Calculated properties

- diamond (C), Be_{C}-As_{C} complex, charge 0, spin 1/2, about C3v symmetry, nucleus: Be with 3 C at 1.62 Å and 1 As at 1.89 Å, part of the defect, 1.89 Å from the atom with the most spin: DFT-HSE06 principal hyperfine value of Be-9, smallest in magnitude -51 MHz, principal hyperfine value of Be-9, middle in magnitude -51 MHz, principal ⁹Be hyperfine coupling largest in magnitude -55.4 MHz
- monoclinic Ga2O3, Li_{Ga}-Be_{Ga} complex, charge 0, spin 1/2, on the Ga site with 4 O at a mean 1.84 Å and the Ga site with 4 O at a mean 1.84 Å, about C1 symmetry, nucleus: Be with 3 O at 1.61 to 1.65 Å, part of the defect, 3.09 Å from the atom with the most spin: DFT-HSE06 principal hyperfine value of Be-9, smallest in magnitude 0.50 MHz, principal hyperfine value of Be-9, middle in magnitude 2.34 MHz, principal ⁹Be hyperfine coupling largest in magnitude 2.89 MHz